Relaxed structures from a DFT study of these cases:
- interstitial S in W (Pm-3n)
- a neutral W vacancy in W (Pm-3n); the lowest of the inequivalent W sites
- S trapped at a vacancy in W (Pm-3n); the lowest of the inequivalent W sites
- S migration by the interstitial mechanism in W (Pm-3n)

They can include metastable forms, forms that only their symmetry keeps from distorting, and reference structures, such as a clean host or a free molecule. Many lattices were held, and may come from another functional. Learned potentials proposed many of the starting structures, and made any amorphous part.

A supercell (1 S and 128 W atoms), relaxed in r2SCAN:
129
Lattice="10.1211 0 10.1211 0 10.1211 10.1211 -10.1211 0 10.1211" pbc="T T T"
W -1.262 -0.001 2.527
W -0.013 2.529 3.794
W 0.003 0.004 5.056
W -2.526 1.271 5.059
W 2.53 1.267 5.071
W 0.001 5.059 5.063
W 0.001 2.532 6.323
W -3.791 0.001 7.586
W -1.258 0 7.583
W 1.27 0.002 7.585
W 3.796 0.001 7.591
W -2.527 2.532 7.591
W 2.527 2.533 7.591
W -1.267 5.059 7.592
W 1.258 5.06 7.599
W -5.039 2.503 8.815
W 0.01 2.533 8.847
W 5.052 2.53 8.864
W -0.004 7.59 8.86
W 5.064 0.002 10.121
W 10.118 0.001 10.124
W -7.612 1.225 10.092
W -2.444 1.234 10.096
W 2.538 1.275 10.122
W 7.581 1.259 10.123
W -2.516 3.786 10.123
W 2.53 3.795 10.118
W 0.002 5.059 10.117
W 5.053 5.053 10.127
W -2.519 6.325 10.122
W 2.531 6.318 10.13
W -4.761 2.23 11.385
W 0.025 2.527 11.373
W 5.063 2.528 11.386
S -6.318 3.787 11.386
W 0.002 7.589 11.386
W 6.332 0.01 12.648
W 2.537 2.537 12.645
W 7.588 2.527 12.65
W -1.258 5.056 12.645
W 1.272 5.059 12.642
W 6.316 5.053 12.649
W -2.532 7.594 12.648
W 1.266 10.109 12.649
W 1.278 0.007 12.652
W 3.807 0.024 12.653
W -7.618 2.509 12.674
W -2.466 2.503 12.679
W -3.756 5.082 12.679
W 3.796 5.06 12.654
W 2.531 7.588 12.654
W -6.325 5.356 12.939
W 0.007 2.528 13.902
W 5.06 2.538 13.907
W 0 7.595 13.911
W 5.058 7.58 13.924
W -5.037 7.675 13.947
W -5.033 2.509 13.956
W 5.065 0.023 15.186
W -2.531 1.261 15.185
W 2.528 1.279 15.176
W -7.59 3.802 15.192
W -2.525 3.794 15.186
W 2.527 3.806 15.157
W 7.59 3.795 15.18
W -5.035 5.085 15.241
W -0.005 5.065 15.158
W 5.058 5.063 15.181
W -2.527 6.331 15.18
W 2.531 6.333 15.173
W 7.589 6.321 15.186
W -2.524 8.862 15.181
W 2.532 8.858 15.18
W 5.058 10.118 15.18
W -7.616 6.357 15.265
W -0.018 2.524 16.427
W 5.057 2.538 16.44
W -0.001 7.599 16.439
W 5.058 7.589 16.449
W -5.069 2.534 16.452
W -5.055 7.609 16.465
W 1.234 5.085 17.628
W -2.554 2.525 17.706
W 2.506 2.504 17.652
W -6.336 5.064 17.735
W -3.81 5.062 17.716
W -1.284 5.066 17.693
W 3.788 5.059 17.7
W 6.324 5.06 17.701
W -7.595 7.596 17.734
W -2.527 7.594 17.708
W 2.531 7.59 17.708
W 7.587 7.588 17.715
W -6.325 10.115 17.706
W 6.319 10.116 17.712
W -0.084 2.507 18.946
W -5.058 7.584 18.99
W 0 7.595 18.972
W 5.061 7.603 18.977
W 2.235 3.795 19.955
W -2.554 3.784 20.239
W -0.063 5.087 20.218
W 5.082 5.088 20.218
W -2.537 6.312 20.24
W 2.5 6.368 20.223
W -7.587 8.849 20.248
W -2.51 8.835 20.235
W 2.539 8.862 20.242
W 7.591 8.852 20.244
W -5.034 10.056 20.213
W 0.024 10.116 20.236
W -0.014 2.532 21.5
W -5.058 7.565 21.519
W -0.006 7.596 21.507
W 5.059 7.605 21.514
W -1.272 5.052 22.771
W 1.222 5.089 22.791
W -2.526 7.566 22.777
W 2.503 7.654 22.796
W -3.765 10.035 22.796
W -6.317 10.106 22.77
W -1.245 10.1 22.778
W -0.004 7.591 24.041
W -2.53 8.849 25.309
W 2.524 8.875 25.32
W -0.003 10.118 25.305
W -0.009 7.592 26.575
W -1.271 10.115 27.832
W 1.26 10.118 27.833

A supercell (1 S and 127 W atoms), relaxed in r2SCAN:
128
Lattice="10.1211 0 10.1211 0 10.1211 10.1211 -10.1211 0 10.1211" pbc="T T T"
S 1.269 0.489 3.027
W -0.012 2.593 3.81
W -5.044 -0.001 5.052
W 5.04 0.002 5.052
W -2.51 1.263 5.056
W 2.539 1.28 5.123
W 0 2.539 6.34
W -3.796 0 7.587
W 6.329 0.001 7.597
W -2.529 2.526 7.593
W 2.534 2.532 7.605
W -1.267 5.06 7.592
W 1.264 5.062 7.595
W 0.006 7.588 8.849
W -5.061 2.528 8.854
W -0.002 2.526 8.864
W 5.07 2.528 8.858
W -5.078 0 10.13
W -7.593 1.276 10.069
W -2.542 1.262 10.126
W 2.537 1.261 10.129
W 7.611 1.265 10.13
W -2.538 3.79 10.124
W 2.531 3.789 10.126
W -5.059 5.062 10.122
W -0.005 5.051 10.12
W 5.058 5.06 10.125
W -2.528 6.323 10.122
W 2.524 6.317 10.12
W -5.081 2.524 11.386
W -0.007 2.524 11.388
W 5.075 2.525 11.387
W 0.006 7.567 11.383
W 6.413 0 12.646
W -7.603 2.564 12.64
W 1.262 5.049 12.649
W -6.326 5.068 12.648
W -1.27 5.051 12.65
W 2.498 7.592 12.646
W -1.073 10.096 12.628
W -1.302 0 12.651
W 1.265 0.003 12.655
W 3.832 0 12.652
W -2.549 2.52 12.652
W 2.538 2.523 12.651
W 7.61 2.521 12.655
W -3.799 5.057 12.652
W 3.792 5.061 12.65
W 6.32 5.066 12.653
W -2.515 7.598 12.653
W -5.083 2.525 13.914
W -0.007 2.522 13.91
W 5.075 2.525 13.914
W 0.002 7.539 13.927
W -5.05 7.595 13.912
W 5.039 7.599 13.916
W -2.545 1.263 15.178
W 2.536 1.259 15.174
W -7.591 3.807 15.193
W -2.54 3.791 15.179
W 2.531 3.782 15.176
W 7.589 3.796 15.183
W -0.003 5.045 15.183
W -5.061 5.061 15.179
W 5.056 5.06 15.178
W -7.59 6.332 15.179
W -2.53 6.323 15.18
W 2.524 6.31 15.18
W 7.58 6.328 15.18
W 2.531 8.82 15.211
W -2.511 8.854 15.177
W 0.01 10.11 15.217
W -5.061 2.531 16.449
W -0.002 2.523 16.436
W 5.068 2.527 16.444
W -5.053 7.593 16.443
W 5.057 7.595 16.444
W 0.001 7.583 16.46
W -2.526 2.525 17.713
W 2.532 2.53 17.698
W -6.322 5.06 17.713
W -3.796 5.057 17.712
W -1.267 5.056 17.711
W 1.264 5.058 17.71
W 3.798 5.058 17.711
W 6.324 5.061 17.709
W -7.587 7.587 17.703
W -2.532 7.59 17.715
W 2.533 7.587 17.718
W 7.593 7.593 17.713
W -6.322 10.118 17.702
W -1.266 10.115 17.72
W 1.265 10.118 17.727
W 3.801 10.12 17.718
W 0.005 2.527 18.962
W -5.063 7.591 18.975
W -0.001 7.59 18.985
W 5.07 7.593 18.977
W -2.528 3.791 20.247
W 2.529 3.807 20.236
W -0.004 5.065 20.24
W -2.54 6.324 20.245
W 2.53 6.332 20.243
W -7.598 8.849 20.219
W -2.543 8.853 20.248
W 2.535 8.858 20.246
W -10.087 10.116 20.244
W 5.077 10.12 20.249
W 7.61 8.852 20.252
W -0.006 10.12 20.251
W -0.001 2.558 21.476
W -5.081 7.6 21.505
W -0.005 7.594 21.512
W 5.073 7.595 21.506
W -6.516 10.098 22.746
W -1.272 5.065 22.772
W 1.263 5.073 22.77
W -2.548 7.597 22.773
W 2.535 7.6 22.772
W -3.881 10.115 22.774
W -0.007 7.598 24.034
W -0.004 5.073 25.305
W -2.545 8.855 25.299
W 2.536 8.855 25.298
W -0.01 10.12 25.297
W -0.002 7.593 26.563
W -1.263 10.118 27.834
W 1.266 10.118 27.822
